Calculated properties

Task: estimate the r²SCAN+rVV10 result for the band of the symmetric N-H stretch of hydrogen-bonded NH2 bonded to Al (one mode per cell) at the reacting site before the step N-H* + N-Hf(NH2)3* → (N)2Hf(NH2)2* + NH3 (earlier: HfCl4 binds at N-H and loses Cl as HCl, then NH3 replaces the grafted group's Cl with NH2, releasing HCl (three times)) on (10-10) face of AlN whose topmost Al atoms each carry one NH<sub>2</sub> and whose topmost N atoms each carry one H (simulation cell of 0.9 nm²) (remark: rough for a hydrogen-bonded group).
Answer: Morse-corrected vibrational frequency 3248 1/cm

Q: What does r²SCAN+rVV10 give for the band of the O-H stretch of hydrogen-bonded OH bonded to Ga and In (one mode per cell) at the reacting site after the step O-H* + HfCl4 → O-HfCl3* + HCl on amorphous InGaZnO<sub>4</sub> with 6.9 OH/nm² (simulation cell of 1.2 nm²) (remark: such values missed their lab check in r2SCAN+rVV10; one small patch, and a learned potential made the glass; the product may have lower forms; rough for a hydrogen-bonded group)?
A: The Morse-corrected vibrational frequency is 2967 1/cm.

Task: estimate the r²SCAN+rVV10 result for the band of the O-H stretch of weakly hydrogen-bonded OH bonded to Hf and Si (one mode per cell) at the reacting site after the step O-H* + O-Hf(OH)3* → (O)2Hf(OH)2* + H2O (earlier: HfCl4 binds at O-H and loses Cl as HCl, then H2O replaces the grafted group's Cl with OH, releasing HCl (three times)) on amorphous SiO<sub>2</sub> with 4.1 OH/nm² (simulation cell of 1.5 nm²) (remark: such values missed their lab check in r2SCAN+rVV10; one small patch, and a learned potential made the glass; the product may have lower forms; rough for a hydrogen-bonded group).
Answer: Morse-corrected vibrational frequency 3503 1/cm

Task: estimate the r²SCAN+rVV10 result for the band of the S-H stretch of hydrogen-bonded SH2 bonded to Zn (the lower in wavenumber of 2 such; one mode per cell) at the reacting site after the step S-H* + MoO2Cl2 → S-MoO2Cl* + HCl on zinc-blende ZnS(110), with one H2S for each top Zn, a third of them split into SH and H (1.2 nm² cell) (remark: the product may have lower forms; rough for a hydrogen-bonded group).
Answer: Morse-corrected vibrational frequency 2082 1/cm

Q: What does r²SCAN+rVV10 give for the band of the O-H stretch of weakly hydrogen-bonded OH bonded to two Al (the higher in wavenumber of 2 such; one mode per cell) at the reacting site before the step O-SiMe3* + AlMe3 → O-AlMe2* + SiMe4 (earlier: SiMe3(NMe2) binds at O-H and loses NMe2 as HNMe2) on hydroxylated α-Al2O3(0001), with 15.3 bridging OH per nm² (1.4 nm² cell) (remark: such values missed their lab check in r2SCAN+rVV10; rough for a hydrogen-bonded group)?
A: The Morse-corrected vibrational frequency is 3699 1/cm.

Q: What does r²SCAN+rVV10 give for the band of the symmetric N-H stretch of hydrogen-bonded NH2 bonded to Hf and Si (one mode per cell) at the reacting site before the step N-HfCl3* + N2H4 → N-HfCl2(NHNH2)* + HCl (earlier: HfCl4 binds at N-H and loses Cl as HCl) on NH<sub>2</sub>/NH-terminated β-Si<sub>3</sub>N<sub>4</sub>(0001) (6.0 NH<sub>2</sub> nm⁻², 6.0 NH nm⁻²) (simulation cell of 1.5 nm²) (remark: such values missed their lab check in r2SCAN+rVV10; rough for a hydrogen-bonded group)?
A: The Morse-corrected vibrational frequency is 3209 1/cm.

Task: estimate the r²SCAN+rVV10 result for the band of the O-H stretch of hydrogen-bonded OH bonded to two Hf (4 modes per cell) on OH-terminated monoclinic HfO<sub>2</sub>(001) (7.6 bridging OH nm⁻²) (simulation cell of 1.1 nm²) (remark: such values missed their lab check in r2SCAN+rVV10; rough for a hydrogen-bonded group).
Answer: Morse-corrected vibrational frequency 3209 1/cm

Task: estimate the r²SCAN+rVV10 result for the band of the S-H stretch of weakly hydrogen-bonded SH bonded to Ge (one mode per cell) at the reacting site before the step S-H* + SiMe3(NMe2) → S-SiMe3* + HNMe2 on (2×1)-reconstructed Ge(100) surface with each dimer capped by one SH and one H and all SH on the same side of the row (simulation cell of 1.3 nm²) (remark: rough for a hydrogen-bonded group).
Answer: Morse-corrected vibrational frequency 2479 1/cm